Calculated properties

Within r²SCAN, neutral Ga on the Pt site in GaPtLaN (P4/nmm) (32-atom supercell) is found to have an electronic DOS in a window of about ±0.4 eV centered on the Fermi energy of 0.313 states/eV per atom.
Nb substituting for V in TiV2Si6 (C222) (1 in 8) was studied in r2SCAN+rVV10, where its electronic DOS in a window of about ±0.4 eV centered on the Fermi energy equals 0.339 states/eV per atom.
Within HSE, Ce substituting for La (4-fold site) in La3NbO7 (Cmcm) (1 in 12) is found to have a calculated widest DOS gap near the Fermi level E_F of 2.551 eV, a calculated ε(lowest unoccupied) − ε(highest occupied) of 1.605 eV and a largest atomic spin magnetic moment of 0.974 μ_B. When undoped La3NbO7 (phase not stated) is measured, the band gap is 3.9 eV (powder).
Zn substituting for In (site 2 of 3) in PtIn5 (Fmmm) (1 in 20) was studied in HISS, where its electronic DOS in a window of about ±0.4 eV centered on the Fermi energy equals 0.212 states/eV per atom.
The (100) surface of SrMg2Rh2 (P4/mbm) (3.9 Å film) was studied in r²SCAN (remark: doubtful), where its workfunction equals 3.07 eV.
Zn2PdAgTi8 (I4/mmm) was studied in AM05, where its volume per atom equals 15.9 Å^3/atom.
the ordered AlAs0.4Sb0.6(11-20) surface (R3m) (film 8.4 angstroms in thickness) was studied in GGA-PBEsol, where its VBM depth below vacuum equals 5.04 eV.
A neutral Hf vacancy in a sheet of Hf2TiTe6 (27-atom cell) was studied in GGA-PBEsol (remark: doubtful), where its electronic DOS in a window of about ±0.4 eV centered on the Fermi energy equals 0.450 states/eV per atom.
ordered Sc0.75In0.25N (Cmmm) was studied in WC, where its calculated widest DOS gap near the Fermi level E_F equals 0.657 eV and its calculated ε(lowest unoccupied) − ε(highest occupied) equals 0.657 eV.
Within MS0, the (11-20) surface of CaGeSeO6 (P312) (7.3 Å film) is found to have an electron affinity of 4.54 eV.
The (001) surface of RbKS (Pnma) (9.4 Å film) was studied in HSE, where its calculated smallest direct gap equals 2.476 eV.
Within GGA-PBEsol, a (0001) film of NiCu2Al2 (about 10 Å thick (on the ordered crystal's own axes), with Mg for the outermost Al) is found to have a total magnetic moment per atom of 0.02 μB/atom.